First-principles data

1. monoclinic IrBr3 (C2/m): r2SCAN+rVV10 mean bond length at the Br site for 2-fold coordination 2.491 angstrom
2. Ge2ZnO2BrCl (P-1): r2SCAN+rVV10 mean bond length at the Br site for 2-fold coordination 2.584 angstrom